DFT results

| Compound | Space group | Method | Formation energy per atom [eV atom⁻¹] | observed |
|---|---|---|---|---|
| TaW2 | No. 194 | r²SCAN | 0.09 | - |
| Y2BiO2 | No. 139 | r2SCAN+rVV10 | -2.99 | - |
| chromium orthoniobate (CrNbO4) | No. 109 | r2SCAN+U | -2.75 | - |
| TiNi4Zn3 | Pmma | r²SCAN | -0.32 | - |
| beta-dimagnesium diphosphate | - | HSE | -2.66 | - |
| Ge4SiS6 | Cc | r2SCAN+rVV10 | -0.30 | - |
| AgSbCl4 | C2/c | r2SCAN+rVV10 | -0.91 | - |
| Mn6Fe2Co | Amm2 | r²SCAN | -0.01 | - |
| Ca2LaN | No. 129 | r²SCAN | -0.73 | - |
| Pb2IClF2 | No. 129 | r2SCAN+rVV10 | -1.89 | - |
| strontium tellurate (SrTeO4) | No. 14 | r2SCAN+rVV10 | -2.04 | - |
| Y4P3S | No. 166 | r2SCAN+rVV10 | -2.04 | - |
| otavite (cadmium(II) carbonate) | No. 167 | r2SCAN+rVV10 | -1.55 | formation enthalpy -750.6 kJ/mol (otavite, 298 K) |
| ZnInAlTe4 | No. 82 | r²SCAN | -0.54 | - |
| Li2Ga7 | R3m | r²SCAN | -0.23 | - |
| DyFe2B2 | I4/mmm | r²SCAN | -0.36 | - |
| Hf3Sn | No. 194 | r²SCAN | -0.26 | - |
| CdBe4Te5 | No. 119 | HSE | -0.48 | - |
| CuZn2AlTe4 | I-42m | r²SCAN | -0.50 | - |
| Li8Fe4O11 | No. 1 | r2SCAN+U+rVV10 | -1.88 | - |
| CsPt2S3 | R-3m | HSE | -0.85 | - |
| Cu2AlBS4 | No. 82 | r²SCAN | -0.70 | - |
| ordered SnTe0.25S0.75 | No. 6 | r²SCAN | -0.40 | - |
| AuIn | Pm-3m | r²SCAN | -0.10 | AuIn (phase not stated): formation enthalpy -10.8 kcal/mol (298.15 K) |
| Tb4Fe29Si5 | No. 12 | r²SCAN | -0.15 | - |
| La3ZnO | No. 74 | r²SCAN | -1.36 | - |
| Ti2TcNi | No. 225 | r²SCAN | -0.50 | - |
| PtGeSe | No. 29 | rev-vdW-DF2 | -0.56 | - |
| Sn3Te4 | Pm-3m | r2SCAN+rVV10 | -0.10 | - |
| CuNiO2 | No. 12 | r2SCAN+U | -1.01 | - |
| BaSCl | No. 71 | r2SCAN+rVV10 | -2.33 | - |
| stannite Ag2ZnSnTe4 | - | r²SCAN | -0.26 | - |